gaseous RuF2⁺, quartet, cation of: ruthenium difluoride / B2GP-PLYP-D3(BJ)//ωB97X-D3(BJ) / spin-state splitting E_sextet − E_quartet (no ZPE): 0.23 eV
gaseous RuI3, name: ruthenium triiodide / ωB97M-V//ωB97X-D3(BJ) / spin-state splitting E_sextet − E_quartet (no ZPE): 0.26 eV / electronic energy of the doublet relative to the quartet: 0.32 eV
gaseous RuClBr⁺, quartet, cation of: bromochlororuthenium / ωB97M-V//ωB97X-D3(BJ) / spin-state splitting E_sextet − E_quartet (no ZPE): 0.17 eV
gaseous OsF, name: osmium monofluoride / r²SCAN-D4//ωB97X-D3(BJ) / spin-state splitting E_sextet − E_quartet (no ZPE): 0.18 eV
gaseous W(OH), name: hydroxotungsten / B2GP-PLYP-D3(BJ)//ωB97X-D3(BJ) (remark: a ground state's spin is unsure) / spin-state splitting E_sextet − E_quartet (no ZPE): 0.02 eV
gaseous RuFCl⁺, quartet, cation of: chlorofluororuthenium / r²SCAN-D4//ωB97X-D3(BJ) / spin-state splitting E_sextet − E_quartet (no ZPE): 0.01 eV
gaseous NbMe⁻, quartet, anion of: methylniobium / B2GP-PLYP-D3(BJ)//ωB97X-D3(BJ) (remark: a ground state's spin is unsure; spin-contaminated) / spin-state splitting E_sextet − E_quartet (no ZPE): 0.18 eV
gaseous W(OMe), name: methoxotungsten / ωB97M-V//ωB97X-D3(BJ) (remark: a ground state's spin is unsure) / spin-state splitting E_sextet − E_quartet (no ZPE): 0.18 eV
gaseous FeO⁻, quartet, anion of: iron monoxide / r²SCAN-D4//ωB97X-D3(BJ) / spin-state splitting E_sextet − E_quartet (no ZPE): 0.10 eV
gaseous FeI2(CO)⁺, quartet, rearranged, cation of: carbonyldiiodoiron / r²SCAN-D4//ωB97X-D3(BJ) / spin-state splitting E_sextet − E_quartet (no ZPE): 0.21 eV
gaseous MoO⁻, quartet, anion of: molybdenum monoxide / B2GP-PLYP-D3(BJ)//ωB97X-D3(BJ) (remark: a ground state's spin is unsure) / spin-state splitting E_sextet − E_quartet (no ZPE): 0.15 eV